Computed values

Calculations on the sillenite Bi12SiO20 (110)/tetragonal AlGaAs2 (112) [zincblende (110)] heterojunction with r2SCAN+rVV10 with HSE06 band edges yield a valence offset (film less substrate) of -2.03 eV.

With r2SCAN+rVV10 with HSE06 band edges, we obtain for the orthorhombic SrCaSn (001)/rhombohedral KLaS2 (10-11) heterojunction a valence offset (film less substrate) of 3.14 eV and a conduction offset (film less substrate) of 0.32 eV.